{"formula": "L21 VCo₂Al", "xc": "GGA-PBEsol", "energy of formation [eV per atom]": -0.43}
{"formula": "KRbTe", "sg": "F-43m", "xc": "r²SCAN+rVV10", "energy of formation [eV per atom]": -1.19}
{"formula": "tetragonal CsAgSe", "sg": "P4/nmm", "xc": "DFT-LDA", "energy of formation [eV per atom]": -0.66}
{"formula": "trigonal Hf₄PtS₆Se₄", "sg": "P3m1", "xc": "optB88-vdW", "remark": "doubtful: it includes the strain energy of another functional's geometry", "energy of formation [eV per atom]": -1.39}
{"formula": "orthorhombic Rb₂AgBr₃Cl", "sg": "Amm2", "xc": "r2SCAN meta-GGA", "energy of formation [eV per atom]": -1.43}
{"formula": "cubic Ba₂LuPO₆", "sg": "Fm3̄m", "xc": "BEEF-vdW", "energy of formation [eV per atom]": -2.81}
{"formula": "CaGeO", "sg": "P4/nmm", "xc": "WC", "remark": "doubtful: it includes the strain energy of another functional's geometry", "energy of formation [eV per atom]": -1.75}
{"formula": "hexagonal V₂ZnN", "sg": "P6₃/mmc", "xc": "SG4", "energy of formation [eV per atom]": -0.76}
{"formula": "cubic CoPSe", "sg": "P2₁3", "xc": "r²SCAN+rVV10", "energy of formation [eV per atom]": -0.48}
{"formula": "tetragonal Hg₂SiS₄", "sg": "I4̄", "xc": "MACE-MPA-0 (machine-learned potential)", "energy of formation [eV per atom]": -0.35}
{"formula": "rhombohedral Ca₂HgZnS₄", "sg": "R3m", "xc": "HSE06 hybrid DFT", "energy of formation [eV per atom]": -1.26}
{"formula": "cubic NbV₃Fe₄Sb₄", "sg": "P4̄3m", "xc": "PET-OMat-S (machine-learned potential)", "energy of formation [eV per atom]": -0.23}
{"formula": "HfZr3STe7", "sg": "P3m1", "xc": "HSE06 hybrid DFT", "remark": "doubtful: it includes the strain energy of another functional's geometry", "energy of formation [eV per atom]": -1.13}
{"formula": "KScSe2", "sg": "P-3m1", "xc": "GGA-PBEsol", "energy of formation [eV per atom]": -1.61}
{"formula": "orthorhombic K₂CuBr", "sg": "Cmcm", "xc": "SG4", "energy of formation [eV per atom]": -0.61}
{"formula": "rhombohedral Ga₂Al₃PSb₄", "sg": "R3m", "xc": "OFR2", "remark": "doubtful: it includes the strain energy of another functional's geometry", "energy of formation [eV per atom]": -0.24}